First-principles data

- amorphous In2O3, O atom (neighbours In at 2.12 Å (which has 5 O), In at 2.22 Å (5 O), In at 2.24 Å (5 O), In at 2.50 Å (6 O); 3.56 Å from the defect) at an O vacancy holding one H (charge 0; as H on metal; the missing O was bonded to 3 In; nearest metals In at 2.1 Å, In at 2.5 Å, In at 2.5 Å, In at 3.3 Å and In at 3.6 Å): LAK on r²SCAN geometries (remark: not checked against measurements; a learned potential made the glass; it may ionize in a larger cell; this form is never the stable one in HSE06) oxygen-17 isotropic hyperfine coupling (HFC) -45.1 MHz, ¹⁷O hyperfine tensor eigenvalue closest to zero -35.5 MHz, oxygen-17 principal hyperfine parameter A of intermediate magnitude -35.9 MHz, ¹⁷O hyperfine coupling A$_{zz}$ (largest-magnitude principal value) -63.9 MHz
- low-density amorphous InGaZnO$_4$ (5.53 g/cm³), O atom (neighbours Zn at 1.95 Å (which has 4 O), Zn at 1.99 Å (5 O), In at 2.04 Å (5 O); 4.35 Å from the defect) at an O vacancy (charge +1; the missing O was bonded to 3 In and 1 Ga; nearest metals Ga at 2.2 Å, In at 2.3 Å, In at 2.4 Å, In at 2.8 Å and In at 3.0 Å): HSE06 on r²SCAN geometries (remark: not checked against measurements; a learned potential made the glass; this form is never the stable one in HSE06) oxygen-17 isotropic hyperfine coupling (HFC) -30.3 MHz, ¹⁷O hyperfine tensor eigenvalue closest to zero -14.2 MHz, oxygen-17 principal hyperfine parameter A of intermediate magnitude -15.4 MHz, ¹⁷O hyperfine coupling A$_{zz}$ (largest-magnitude principal value) -61.3 MHz
- amorphous In-Ga-Zn oxide (In:Ga:Zn = 1:1:2), O atom (neighbours In at 2.07 Å (which has 3 O), In at 2.08 Å (6 O), In at 2.13 Å (6 O); 3.4 Å from the defect) at an O vacancy holding one H (charge 0; as H on metal; the missing O was bonded to 3 In and 1 Zn; nearest metals Zn at 1.9 Å, In at 2.2 Å, In at 2.8 Å, In at 3.4 Å and Zn at 3.8 Å): LAK on r²SCAN geometries (remark: not checked against measurements; a learned potential made the glass; this form is never the stable one in HSE06) oxygen-17 isotropic hyperfine coupling (HFC) -64.4 MHz, ¹⁷O hyperfine tensor eigenvalue closest to zero -47.9 MHz, oxygen-17 principal hyperfine parameter A of intermediate magnitude -48.0 MHz, ¹⁷O hyperfine coupling A$_{zz}$ (largest-magnitude principal value) -97.3 MHz
- a-In–Ga–Zn–O with cation ratio In:Ga:Zn = 1:3:6, O atom (neighbours Zn at 1.88 Å (which has 4 O), Zn at 1.91 Å (4 O), In at 2.13 Å (5 O); 2.81 Å from the defect) at an O vacancy (charge +1; the missing O was bonded to 1 Ga and 3 Zn; nearest metals Zn at 1.8 Å, Zn at 2.1 Å, Zn at 2.3 Å, Ga at 2.7 Å and Zn at 2.9 Å): r²SCAN (remark: not checked against measurements; a learned potential made the glass; this form is never the stable one in HSE06) oxygen-17 isotropic hyperfine coupling (HFC) -51.8 MHz, ¹⁷O hyperfine tensor eigenvalue closest to zero -42.4 MHz, oxygen-17 principal hyperfine parameter A of intermediate magnitude -42.7 MHz, ¹⁷O hyperfine coupling A$_{zz}$ (largest-magnitude principal value) -70.4 MHz
- amorphous Ga$_2$O$_3$ (a-Ga$_2$O$_3$), O atom (neighbours Ga at 1.88 Å (which has 5 O), Ga at 1.91 Å (3 O), Ga at 2.02 Å (5 O); 2.14 Å from the defect) at an O vacancy (charge +1; the missing O was bonded to 3 Ga; nearest metals Ga at 1.7 Å, Ga at 2.1 Å, Ga at 2.4 Å, Ga at 2.6 Å and Ga at 3.3 Å): r²SCAN (remark: not checked against measurements; a learned potential made the glass; this form is never the stable one in HSE06) oxygen-17 isotropic hyperfine coupling (HFC) -53.4 MHz, ¹⁷O hyperfine tensor eigenvalue closest to zero -40.2 MHz, oxygen-17 principal hyperfine parameter A of intermediate magnitude -40.5 MHz, ¹⁷O hyperfine coupling A$_{zz}$ (largest-magnitude principal value) -79.5 MHz
- amorphous gallium zinc oxide with an atomic Ga:Zn ratio of 2:1, O atom (neighbours Ga at 1.85 Å (which has 5 O), Ga at 1.90 Å (4 O), Ga at 1.93 Å (3 O); 3.27 Å from the defect) at an O vacancy (charge +1; the missing O was bonded to 3 Ga; nearest metals Ga at 1.7 Å, Ga at 2.4 Å, Zn at 3.3 Å, Zn at 3.4 Å and Ga at 3.5 Å): LAK on r²SCAN geometries (remark: not checked against measurements; a learned potential made the glass; this form is never the stable one in HSE06) oxygen-17 isotropic hyperfine coupling (HFC) -64.1 MHz, ¹⁷O hyperfine tensor eigenvalue closest to zero -53.8 MHz, oxygen-17 principal hyperfine parameter A of intermediate magnitude -53.9 MHz, ¹⁷O hyperfine coupling A$_{zz}$ (largest-magnitude principal value) -84.7 MHz
- amorphous gallium zinc oxide with an atomic Ga:Zn ratio of 1:2, O atom (neighbours Ga at 1.85 Å (which has 3 O), Ga at 1.97 Å (6 O), Zn at 2.02 Å (4 O), Zn at 2.12 Å (4 O); 3.33 Å from the defect) at an O vacancy holding one H (charge 0; as H on metal; the missing O was bonded to 2 Ga and 1 Zn; nearest metals Zn at 1.9 Å, Ga at 2.0 Å, Ga at 2.0 Å, Zn at 2.5 Å and Ga at 3.3 Å): LAK on r²SCAN geometries (remark: not checked against measurements; a learned potential made the glass; it may ionize in a larger cell; this form is never the stable one in HSE06) oxygen-17 isotropic hyperfine coupling (HFC) -47.2 MHz, ¹⁷O hyperfine tensor eigenvalue closest to zero -37.9 MHz, oxygen-17 principal hyperfine parameter A of intermediate magnitude -38.0 MHz, ¹⁷O hyperfine coupling A$_{zz}$ (largest-magnitude principal value) -65.8 MHz
- amorphous In-Ga-Zn oxide (In:Ga:Zn = 1:2:1), O atom (neighbours Ga at 1.82 Å (which has 3 O), Zn at 1.89 Å (5 O), Zn at 1.93 Å (4 O); 2.41 Å from the defect) at an O vacancy (charge +1; the missing O was bonded to 1 In, 2 Ga and 1 Zn; nearest metals Ga at 1.8 Å, In at 1.9 Å, Ga at 2.1 Å, Zn at 2.5 Å and Zn at 3.5 Å): HSE06 on r²SCAN geometries (remark: not checked against measurements; a learned potential made the glass; this form is never the stable one in HSE06) oxygen-17 isotropic hyperfine coupling (HFC) -31.7 MHz, ¹⁷O hyperfine tensor eigenvalue closest to zero -21.2 MHz, oxygen-17 principal hyperfine parameter A of intermediate magnitude -21.4 MHz, ¹⁷O hyperfine coupling A$_{zz}$ (largest-magnitude principal value) -52.6 MHz